GeSiTe3 (P-31m) / r2SCAN+rVV10 / DOS at EF with SOC: 0.47 per eV per atom
Au3In (Pmmn, No. 59) / r2SCAN meta-GGA / DOS at EF with SOC: 0.32 per eV per atom
ordered Hf0.25Zr0.75N (R-3m, No. 166) / r2SCAN meta-GGA / DOS at EF with SOC: 0.30 per eV per atom / cohesive energy Ec including the spin-orbit interaction: 7.17 eV atom⁻¹
O6SbSe2 (R3, No. 146) / r2SCAN+rVV10 / DOS at EF with SOC: 0.24 per eV per atom